Simulation summary

AlGa₂Te₃ (C2/m) was studied in r2SCAN+rVV10, where its band gap pressure coefficient equals -95.2 meV/GPa, its calculated ∂Eg/∂(ln V) equals 1.80 eV, its calculated volume deformation potential of the minimum direct band gap equals 1.10 eV and its hydrostatic bulk modulus equals 18.9 GPa.
Au₆MnMg (C2/m) was studied in r2SCAN meta-GGA, where its manganese 3d occupation number per atom equals 5.4, its centre of gravity of the occupied Mn 3d states with respect to the Fermi energy equals -3.60 eV, its gold 5d occupation number per atom equals 9.8 and its centre of gravity of the occupied Au 5d states with respect to the Fermi energy equals -4.75 eV.